We ran r2SCAN ΔSCF on a pair made of a substitutional S impurity at the O site and a substitutional C impurity at the O site in m-hafnium oxide (charge +2, on the O site with 3 Hf at 2.04 to 2.14 Å, atom: Hf with 5 O at 2.06 to 2.36 Å, 1 C at 2.16 Å and 1 S at 2.41 Å, 2.2 Å from the defect) (remark: such values missed their lab check, which had only other elements; the frozen core may make Hf's shifts 10 to 20% too large) and found that its core-level Hf 4f binding-energy shift (relative to the perfect crystal) is -0.45 eV, its initial-state part of the Hf 4f shift (relative to the perfect crystal) is -0.18 eV and its final-state (screening) part of the Hf 4f shift (relative to the perfect crystal) is -0.27 eV. When a Zn atom (bonded to 5 O at 2.02 to 2.17 Å) in amorphous phase of In-Ga-Zn-O with 2:3:1 cation stoichiometry (quenched sample no. 5, free of defects) is calculated with LAK on r2SCAN geometries (remark: such values missed their lab check; a learned potential made the glass), the quadrupole coupling C_Q of ⁶⁷Zn is -9.1 MHz. When the third transition state in the aqueous cleavage of the Si-O bond of Si(CH2CH2CF3)(OH)2-OSiH3 (a cluster model of a low-k film or a silane's monolayer) by HF (3 further explicit waters, etchant at 1 mol/L, associative path; at this point: Si-O breaks) is calculated with ωB97M-V/SMD//B3LYP-D4, the Si-O Wiberg bond order (bond to the leaving group) is 0.17, the intrinsic atomic orbital charge on the central Si is 1.87 e and the intrinsic atomic orbital charge on the leaving O is -0.88 e. When In6/Ag(111) (unreacted with the surface) is calculated with r2SCAN+rVV10 (remark: this method missed its lab check; a larger cell may hold a lower, longer shape), the energy of the heaped or upright form less the flat-lying form is 0.77 eV.